r2SCAN gives AuPd3Ca4 in Pmm2, orthorhombic a permittivity at 633 nm (ε1) of -5.7 and a permittivity at 633 nm (ε2) of 14. r2SCAN predicts that Zn3Ga7 in C2/m has a permittivity at 633 nm (ε1) of -41 and a permittivity at 633 nm (ε2) of 23. r2SCAN predicts that In7Mg5Sr in Imm2, orthorhombic has a permittivity at 633 nm (ε1) of -21 and a permittivity at 633 nm (ε2) of 29. r2SCAN predicts that Y6Mg5Au in Cmmm has a permittivity at 633 nm (ε1) of -3.8 and a permittivity at 633 nm (ε2) of 18. r2SCAN predicts that GaAuNb in P21/m, monoclinic has a permittivity at 633 nm (ε1) of 5.6 and a permittivity at 633 nm (ε2) of 24. r2SCAN predicts that Sn2La4O in I4/mmm, tetragonal has a permittivity at 633 nm (ε1) of 3.6 and a permittivity at 633 nm (ε2) of 12. r2SCAN predicts that Sr2HfPd3Sb4 in P-4m2 has a permittivity at 633 nm (ε1) of 4.0 and a permittivity at 633 nm (ε2) of 12. r2SCAN predicts that SnRhNb6 in Pm-3, cubic has a permittivity at 633 nm (ε1) of -8.8 and a permittivity at 633 nm (ε2) of 33. r2SCAN gives GaZrAu2 in I4/mmm, tetragonal a permittivity at 633 nm (ε1) of -4.7 and a permittivity at 633 nm (ε2) of 23. r2SCAN predicts that PdTi3C in I4/mcm, tetragonal has a permittivity at 633 nm (ε1) of 5.5 and a permittivity at 633 nm (ε2) of 16. r2SCAN gives SnIn3Pd12 in P4/mmm, tetragonal a permittivity at 633 nm (ε1) of -13 and a permittivity at 633 nm (ε2) of 29. r2SCAN gives Ta4SiC2As in P-6m2 a permittivity at 633 nm (ε1) of 0.86 and a permittivity at 633 nm (ε2) of 27.